compound & symmetry & case & theory & remark & result \\
\hline
Al3 Hf2 Mn4 & P-3m1 & spin-restricted & DFT (LDA) & doubtful: it includes the strain energy of another functional's geometry & energy difference ΔE with respect to the ferromagnetically initialised state 52.36 meV per Mn atom \\
Ta7 V1 & Pmmm & - & DFT (r2SCAN) & - & DOS within ~0.2 eV of EF 1.334 states/eV per atom \\